First-principles data

r2SCAN predicts that wurtzite AlN in which Zn replaces 12.5% of the cations and 4.17% of the N sites are left vacant for charge compensation (stress-free, Al₄₂Zn₆N₄₆ SQS supercell, one configuration) (remark: the same calculation in r2SCAN+rVV10 missed its lab check) has an electromechanical coupling coefficient k_t² of 6.5 %.